Within PBE, Ge$_{2}$PbSi (11$\bar{2}$0) (R3m) (film thickness 12.7 Å) is found to have a mean nearest-neighbour (NN) spacing of 2.515 Å, a geometric slab thickness excluding atomic radii of 12.03 Å and a shortest nearest-neighbor distance of 2.423 Å. Within MACE-MPA-0 (machine-learned potential), a neutral Al vacancy in AlGaO$_{6}$Sc$_{2}$ (R3) (40-atom cell, chemical potentials of the pure elements) is found to have a formation enthalpy of 11.06 eV.